amorphous In-Zn oxide (In:Zn = 1:2), In atom (bonded to 4 O and 1 H; to 6 O without the defect; 1.77 Å from the defect) at an O vacancy holding one H (charge -1; as H on metal; the missing O was bonded to 3 In and 2 Zn; nearest metals In at 1.8 Å, Zn at 2.1 Å, In at 2.3 Å, In at 2.8 Å and Zn at 2.9 Å)
functional: HSE06 on r²SCAN geometries
remark: such values missed their lab check, which had only other elements; a learned potential made the glass; it may ionize in a larger cell; metals trap two of the electrons, and in HSE06 such forms are almost never as stable as charge +1
quadrupole coupling constant C_Q of ¹¹⁵In: -415 MHz

ZrO2(001) thin-film capacitor (polar Pca21 phase, LaO-terminated LaNiO3(001) electrodes, short-circuited), 8 cation planes thick, cubic perovskite LaNiO3 strained to fit the film, abrupt single-domain model, polarization counted from cubic fluorite
functional: LDA on r²SCAN+rVV10 geometries
remark: the same calculation in HSE06 missed its lab check; the electrode is strained by up to 5.7%; an electrode reconstructed
φ_Bn at the interface where P points from the electrode into the film: 2.47 eV
n-type SBH (polarization into the interface): 2.10 eV
E_F − E_V at the interface that the polarisation points away from: 1.30 eV
hole SBH at the interface on the head side of the polarization vector: 1.66 eV

Al3Hf (I4/mmm), free-standing 1.15 nm diameter [100] nanowire, D022 structure, 24 atoms per repeat, as Al18Hf6, 300 K, current along the wire, by projection on atomic spheres
functional: r2SCAN
remark: partly reconstructed from the ideal cut
proportion of the total ballistic conductance G_bal on atoms with reduced coordination: 77.0 %

amorphous In-Zn-O with In:Zn = 1:3, O atom (bonded to 1 In and 3 Zn; 3.04 Å from the defect) at an O vacancy (charge +2; the missing O was bonded to 2 In and 2 Zn; nearest metals Zn at 2.3 Å, Zn at 2.4 Å, In at 2.5 Å, In at 2.6 Å and Zn at 2.9 Å)
functional: HSE06 on r²SCAN geometries
remark: such values missed their lab check; a learned potential made the glass; the sign means little, as η is near 1
oxygen-17 quadrupolar coupling C_Q: -2.39 MHz

α-cristobalite SiO2(101) with 4.9 single silanols per nm², band of the C-C stretch of CH3 bonded to C (mixed with the skeletal bend at C bonded to three C and Hf; one mode per cell) at the reacting site after the step O-H* + Hf(MeCp)2Me(OMe) → O-Hf(MeCp)2(OMe)* + CH4, 1.6 nm² cell
functional: rev-vdW-DF2
remark: the product may have lower forms
mean bond length ⟨r⟩ of the stretching bonds: 1.495 Å

Nb3Al (Pm-3n), free-standing (100) slab, 0.46 nm thick,, 3 atomic layers, both faces Al/Nb-terminated
functional: PBEsol on rescaled r²SCAN geometries
remark: functionals differ widely on its moments
density of states at the Fermi level: 1.36 states/(eV atom)

one O atom on free-standing monolayer hexagonal BN containing one divacancy, where it lands
functional: r²SCAN+rVV10
largest antiparallel atomic moment, magnitude in the PAW sphere: 0.62 μB
largest absolute atomic moment inside the PAW augmentation sphere: 0.62 μB

(10-10)-oriented β-Si3N4 with 4.5 NH2 and 4.5 NH surface species per nm², band of the symmetric N-H stretch of hydrogen-bonded NH2 bonded to Si (one mode per cell) at the reacting site after the step N-H* + SiMe3(NMe2) → N-SiMe3* + HNMe2, 1.3 nm² cell
functional: r²SCAN+rVV10
remark: such values missed their lab check in r2SCAN+rVV10; the product may have lower forms
harmonic frequency: 3431 cm⁻¹
ω_harm (D in place of H): 2486 cm⁻¹

Cl on O's site in amorphous In-Ga-Zn oxide (In:Ga:Zn = 5:1:6)
functional: r2SCAN
remark: a learned potential made the glass; not checked against measurements; some of the neutral vacancies are shallow in r2SCAN, and may ionise in a larger cell
standard deviation over sites of the Fermi level, counted upwards from the conduction band minimum, at which the ion takes two electrons and parts into a neutral O vacancy and a distant ion (charge +1): 0.34 eV

uncovered β-Ga2O3(010), reaction TiCl4 → TiCl3* + Cl* (dissociative adsorption), 1.37 nm² cell
functional: HSE06-D3(BJ)//r²SCAN+rVV10
remark: not checked against measurements
reaction energy relative to the separated reactants, product at the best site found: -4.80 eV

alpha-Al2O3, complex formed by a calcium dopant on an aluminum site and a germanium dopant on an aluminum site, charge +1, spin 1/2, about C1 symmetry, nucleus: Ca with 6 O at 2.06 to 2.37 Å, part of the defect, 4.08 Å from the atom with the most spin
functional: DD-PBE0 on HSE06 geometries
⁴³Ca quadrupolar coupling constant C_Q: -5.44 MHz
N↑ − N↓ in the atom's Voronoi cell: 0.015 electrons

reaction Rh(cod)(Cp)* → Rh(cyclo[CH2CH2CHCHCH2CHCHCH])(Cp)* + H* on Rh(111) precovered with 7.6 O per nm², 1.57 nm² cell, cod: 1,5-cyclooctadiene
functional: optB88-vdW//rev-vdW-DF2
remark: the same calculation in rev-vdW-DF2 missed its lab check on clean surfaces' barriers; the layer rearranges into a higher form than its reference, and a lower one may exist; the layer has a lower arrangement that the search missed; the search may have missed a lower arrangement of the layer
intrinsic activation energy of the surface step, from the adsorbed reactant: 0.89 eV

amorphous As2Se3, reaction Se-Se + H2O → Se-OH + H-Se of one molecule with one Se-Se bond, at one 2.36 Å bond picked for a low product, with the attacked Se bonded to 1 Se and 1 As, and the leaving Se to 1 Se and 1 As at an angle of 108° to the bond
functional: transition-state theory on r²SCAN+rVV10
remark: not checked against measurements; a learned potential made the glass; other bonds change too; the highest of 2 saddles; a higher saddle may lie on the way; no tunnelling or back reaction
log₁₀ A (pre-exponential factor A in s⁻¹, with zero-point correction, 25 °C): 13.4
log₁₀ of the elementary-step rate constant in s⁻¹ once the molecule has reached the bond, at 400 °C: -5.5
common logarithm of the rate per bond in s⁻¹ at sorption equilibrium with 1 bar of gas at 400 °C: -8.2
log₁₀ A (pre-exponential factor A in s⁻¹, with zero-point correction, 400 °C): 12.1
log₁₀ of the elementary-step rate constant in s⁻¹ once the molecule has reached the bond, at 900 °C: 1.6
common logarithm of the rate per bond in s⁻¹ at sorption equilibrium with 1 bar of gas at 900 °C: -2.4

wurtzite AlN (P63mc), Ni on Al's site, charge -2, 1 unpaired electron, no free-carrier scattering, averaged over directions
functional: PBEsol (partly with r²SCAN force constants) + T-matrix and Boltzmann transport
remark: the same calculation in r2SCAN missed its lab check on dopants that give free carriers; the defect's scattering is probably a little low; leaves out scattering by the defect's spin or reorientation; sensitive to a small gap between the defect's levels
critical defect density n_c for a 10% loss of lattice thermal conductivity (LTC) at 300 K: 3e+18 cm^-3
critical defect density n_c for a 50% loss of lattice thermal conductivity (LTC) at 300 K: 4.7e+19 cm^-3

the reaction Ru(Me-amd)2(CO)2* → Ru(CH3NC(CH3)NCH2)(Me-amd)(CO)2* + H* on Al-terminated RuAl(100) precovered with 2.5 CH3 per nm², 1.61 nm² cell, Me-amd: N,N'-dimethylacetamidinate
functional: harmonic transition-state theory on r²SCAN+rVV10//rev-vdW-DF2
remark: the same calculation in rev-vdW-DF2 missed its lab check on clean surfaces' barriers; the barrier may be far too high, as the path may not begin at the reactant's lowest pose; any barrier to entering the layer is left out; may be too fast, as any rise to the separated fragments isn't counted
log10(s_r) at 300 °C, with s_r the reactive sticking coefficient without blocking by the layer: 0.0

gas-phase dissociative electron attachment e⁻ + SbCl3(OMe2) → SbCl2(OMe2) + Cl⁻
functional: B2GP-PLYP-D3(BJ)//ωB97X-D3(BJ)
remark: not checked against measurements
thermochemical threshold at 0 K: -0.13 eV

Si(111), with one Cl on each top Si atom, then modified (Cl replaced by F: 2.6 per nm²), recoil ejection of SiF from the surface, kick along the outward normal to the group SiF as a whole, which has 3 Si-Si bonds to the surface and whose Si lies 2.06 Å below the highest atom, 1.15 nm² cell at 0 K
functional: r²SCAN+rVV10 on r²SCAN geometries
remark: the same calculation in r2SCAN missed its lab check on differences between elements' cohesive energies
rigid separation energy of neutral SiF from the surface (no atoms relaxed): 6.39 eV

monoclinic HfO2(001) slab confined between the (001) faces of two TaC electrodes, O atom (bonded to 2 Hf at 1.96 to 1.98 Å with an angle of 107°; 2.3 Å from the defect's centre; 3.4 Å into the monoclinic HfO2(001) from the electrode's outer plane) at an O vacancy (2.1 Å into the monoclinic HfO2(001) from the electrode's outer plane) in a stack
functional: LAK ΔSCF on r²SCAN geometries
remark: atoms' shifts narrowly missed their lab check; one small model of the interface; the stack has a lower, rebuilt form; atoms move off their sites
change in the same atom's O 1s binding energy on introducing the defect: -0.71 eV

Si DB backed by three O atoms near the Si0.5Ge0.5(001)/SiO2 interface, Si0.5Ge0.5 strained to Si, 3.6 Å into the amorphous SiO2 from interface 2, total charge 0, reaction: Si-H + HF → Si-F + H2
functional: r²SCAN+rVV10 + transition-state theory with a kT/h prefactor
remark: one path at one site in one model; the reactants have a lower arrangement; not checked against measurements
lg(k_f/s⁻¹), ZPE-corrected, at 125 °C: -0.1
lg(k_f/s⁻¹), ZPE-corrected, at 400 °C: 5.4

wurtzite GaN (P63mc), complex formed by a germanium dopant on a gallium site and a manganese dopant on a gallium site, net spin 4 μB at charge +1 and 5 μB at charge 0
functional: r²SCAN + one-dimensional multiphonon theory with HSE06 coupling
remark: from an extrapolated curve; such values missed their lab check badly, and real capture can be far faster
σ_p (direct multiphonon, 300 K, q = 0): 7.9e-17 cm²

gaseous MoCl4(OtBu), name: (tert-butoxo)tetrachloromolybdenum
functional: binary-encounter-Bethe (BEB) theory on G0W0 levels//ωB97X-D3(BJ)
remark: not checked against measurements
peak electron-impact total ionization cross section (TICS): 31.7 Å²
peak position of the electron-impact ionization cross section: 72 eV

Cu (Fm-3m), substitutional Co-F pair (both on Cu sites), 108-site supercell, 4.05 Å apart, on lattice sites 3.57 Å apart, sharing no host neighbours
functional: r2SCAN
minimum F-Cu distance: 2.23 Å
distance of the fluorine atom from its nominal lattice position: 0.49 Å

amorphous In-Ga oxide (In:Ga = 1:5), O atom (bonded to 3 Ga; 2.35 Å from the defect) at interstitial H (charge -1; as a hydroxyl; nearest metals Ga at 2.6 Å, Ga at 2.7 Å, Ga at 2.8 Å, Ga at 2.9 Å and Ga at 3.0 Å)
functional: r2SCAN
remark: not checked against measurements; a learned potential made the glass; metals trap two of the electrons, and in HSE06 such forms are almost never as stable as charge +1; includes a lasting rearrangement of the glass; without the cell's charged background, about 0.2 eV higher per unit of positive charge; with the core hole its sign may differ
O 1s binding energy shift in the initial-state approximation, relative to the O mean in the pristine film: 0.98 eV
initial-state O 1s core-level shift (CLS) from the same atom's binding energy in the pristine structure: 0.31 eV

magnesium and tantalum co-doped GaN, rocksalt phase, at 8.33% and 4.17% of the cation sites, respectively, stress-free, one quasi-random Ga42Mg4Ta2N48 cell
functional: r²SCAN+rVV10
remark: this method missed its lab check
total energy relative to the wurtzite structure: 712.8 meV per formula unit